Calculated properties

The removal of one surface atom as H2O(g) on hydroxylated (0001) surface of wurtzite ZnO, bearing 5.6 bridging OH per nm², after uptake of 5.5 HCl per nm² (periodic surface cell, 1.08 nm² in area) was studied in r2SCAN+rVV10 (remark: not checked against measurements; a rebuilt layer, which a real surface needn't reach; an upper bound; the polar slab has an unscreened field), where its minimum removal energy over the sites sampled, any ligands coming from the surface equals 1.14 eV.

Within r2SCAN + spin-orbit coupling + Boltzmann transport with a constant mean free path, LaIrIn5 in No. 123 (structure optimized with r2SCAN) (remark: not checked against measurements) is found to have a relative resistivity change in a transverse magnetic field (orbital effect, averaged over three axes, B times mean free path of 100 T nm) of 2.0 %, a relative resistivity change in a transverse magnetic field (orbital effect, averaged over three axes, B times mean free path of 1000 T nm) of 48 %, a three-axis-averaged longitudinal orbital magnetoresistance at Bλ = 100 T·nm of 0.53 % and a three-axis-averaged longitudinal orbital magnetoresistance at Bλ = 1000 T·nm of 12 %.

An O atom (bonded to 1 In and 2 Ga; 3.13 Å from the defect) at an O vacancy (charge 0; the missing O was bonded to 1 In and 2 Ga; nearest metals Ga at 1.4 Å, Ga at 2.0 Å, In at 2.1 Å, Ga at 3.4 Å and Ga at 3.4 Å) in In-Ga-O in the amorphous phase (In:Ga at. ratio 1:2) was studied in r²SCAN (remark: not checked against measurements; a learned potential made the glass; with the core hole its sign may differ), where its ΔEB(O 1s, initial state) with respect to the pristine-film O average equals 0.19 eV and its initial-state O 1s core-level binding energy shift relative to the same atom in the defect-free structure equals -0.11 eV.

A surface Si atom (bonded to 4 Ni and Si, and to F of the adsorbate; level with the adsorbate-free surface's top heavy atom) beside intact adsorbed WF6 on NiSi(010) (clean surface, Pnma indexing, b = shortest axis) (surface coverage 0.89 nm⁻²) was studied in r2SCAN ΔSCF on r2SCAN+rVV10 geometries (remark: its lab check passed, but had no case like this; the thin slab distorts; the surface is metastable, as it has a lower form; partly dissociated, with a bond stretched by over 18%; at best metastable, as a reacted form is lower), where its Si 2p3/2 core-level binding energy relative to EF (calibrated against one experimental peak) equals 100.19 eV, its binding energy offset of the silicon 2p3/2 photoemission peak from the substrate's own peak equals 0.62 eV, its initial-state contribution to the substrate-referenced silicon 2p3/2 binding-energy shift equals 0.42 eV and its Si 2p3/2 final-state shift vs. the substrate line equals 0.20 eV.

the reaction Al(CH3)3* → Al(CH3)2* + CH3* on Al/Ni-terminated NiAl(110) precovered with 3.2 CH2CHCH2 per nm² (slab area 0.94 × 10⁻¹⁴ cm² per cell) was studied in RPBE//rev-vdW-DF2 (remark: the saddle has no imaginary mode on a rigid slab; the reactant is unbound in this method, so this means little), where its activation energy (Ea) relative to the adsorbed reactant state equals 0.54 eV.

the gas-phase ion-pair dissociation e⁻ + CoI(CO)2 → Co(CO)2⁺ + I⁻ + e⁻ was studied in CCSD(T)//ωB97X-D3(BJ) (remark: not checked against measurements), where its minimum energy thermochemically required for the reaction at 0 K equals 6.71 eV.

a shorted capacitor of wurtzite AlN (0001) between Ir(001) electrodes (8 cation planes thick, fcc Ir strained to fit the film, abrupt single-domain model) was studied in r2SCAN+rVV10 (remark: not checked against measurements), where its zero-field surface-normal polarization of the local structure at mid-thickness (layered hexagonal P6₃/mmc phase taken as P = 0) equals 136.5 μC/cm², its electric flux density at the center of the film equals 137.8 μC/cm², its mid-film strain along the film normal, referenced to bulk with identical in-plane lattice constants equals 0.0 % and its avg. out-of-plane polar cation–anion offset (bulk) equals 0.59 angstrom.

the Σ11 (441)/(-2-25)[1-10] asymmetric tilt grain boundary in fcc Ir was studied in PBEsol + spin-orbit coupling + Landauer transport (remark: the same calculation in r2SCAN missed its lab check; may not be converged), where its area-specific resistance equals 0.626 fΩ m², its electron reflection coefficient R (mean), (441) side incidence equals 54.4 %, its electron reflection coefficient R (mean), (-2-25) side incidence equals 54.8 % and its Landauer conductance per unit area equals 0.8720 ×10¹⁵ S/m².

Within r2SCAN+rVV10, the reaction Al-O + NH3 → Al-NH2 + H-O of one molecule with one Al-O bond in vitreous Zr2Al2O7 (at one 1.85 Å bond picked for a low transition state, with the attacked Al bonded to 5 O, and the leaving O to 1 Al and 3 Zr at angles of 91°, 101° and 110° to the bond, before the molecule comes) (remark: a learned potential made the glass) is found to have a net Bader charge of the aluminum atom under attack of 2.50 e and a Bader charge of the leaving oxygen of -1.44 e.

Within ωB97M-V/SMD//B3LYP-D4, the Si-C bond-breaking step in wet etching of low-k OSG (modeled by the SiF3-CH3 cluster) by aqueous F⁻ (extra explicit waters: 4, etchant: 1 M, mechanism: associative) (remark: this method missed its lab check; no saddle was found, so a constrained structure stands in for it; in ωB97M-V/SMD it lies below a neighboring minimum, so is no barrier from that side) is found to have a relative Gibbs energy of TS1 (Si-F formation, 25 °C, separated reactants taken as zero) of 28.4 kJ/mol.

The reaction Ge2H6(g) → Ge2H5* + H* (dissociative adsorption) at the two atoms of one dimer (bare Ge and bare Ge) on 2×1-reconstructed Ge(001), otherwise H-terminated (slab model with a 2.56 nm² lateral cell) was studied in r2SCAN+rVV10 (remark: not checked against measurements), where its reactant adsorption energy (negative if bound) equals -0.54 eV and its energy of reaction, from isolated reactants to product equals -2.02 eV.

Within PBE0-D3(BJ), gaseous SiCp(NMe2)3 is found to have a shortest Si-C bond in the coordination sphere of the central atom of 1.916 angstrom, a maximum Si-C distance between the central atom and its ligands of 3.515 angstrom, a shortest Si-N bond in the coordination sphere of the central atom of 1.710 angstrom, a maximum Si-N distance between the central atom and its ligands of 1.726 angstrom, an IAO atomic charge at the Si centre of 1.42 e and a net atomic charge of the central silicon atom by Bader partitioning of 3.07 e.

Within HSE06 ΔSCF on r2SCAN+rVV10 geometries, an N atom (bonded to O and Co, and to Si of the surface) of intact adsorbed Co(CO)3(NO) on bare Si(100), with buckled dimers (p(2×2)) (coverage 0.85 per nm²) (remark: its lab check passed, but had no case like this; less sure, as electrons probably drifted into a level that the hole pulls down) is found to have a binding energy Eb of the nitrogen 1s level with respect to the vacuum level of the surface without adsorbates (calibrated to one measured line) of 402.96 eV.

A Si atom (bonded to 1 F at 1.61 Å and 3 Si at 2.36 to 2.42 Å; bonded to the added F; 0.8 Å into the Si from the interface) at a Si dangling bond (backed by three Si) with added F (charge 0; 0.1 Å into the Si from the interface) in a stack of atomistic model 3 of SiO2 on the (001) surface of silicon was studied in r2SCAN ΔSCF on HSE06 geometries (remark: atoms' shifts narrowly missed their lab check; one small model of the interface; the frozen core made Si's shifts 12% too large in test molecules), where its ΔBE (Si 2p, same atom, with defect minus without) equals 1.06 eV.

an isolated pair of neutral S and Se atoms (lowest electronic state found, the interaction energy over the bare nuclei's repulsion) was studied in scalar-relativistic r2SCAN (remark: not checked against measurements), where its screening function at an interatomic distance of 1.1 Å equals 0.00869, its screening function at an interatomic distance of 1.2 Å equals 0.00591, its screening function at an interatomic distance of 1.3 Å equals 0.00376, its screening function at an interatomic distance of 1.4 Å equals 0.00217, its screening function at an interatomic distance of 1.5 Å equals 0.00101 and its screening function at an interatomic distance of 1.6 Å equals 0.000191.

Within r2SCAN+rVV10, the reaction Si-CH3 + H2O → Si-OH + CH4 of one molecule with one Si-CH3 bond in Si27C18O45H54 model of organosilicate glass (SiCOH) with a methyl-to-silicon ratio of 2:3 (one typical bond, r = 1.84 Å, θ(Si–C–X) = 109°/110°/113°, nearest neighbors of attacked Si: 3 O and 1 C, of leaving C: 3 H and 1 Si) (remark: barely checked against measurements; the glass is a bond-switching model; probably about 0.2 eV too low, to judge by coupled cluster on molecules) is found to have a transition-state energy relative to the gas-phase molecule and pristine glass of 1.69 eV and a transition-state energy above the molecule's lowest state beside the bond of 2.12 eV.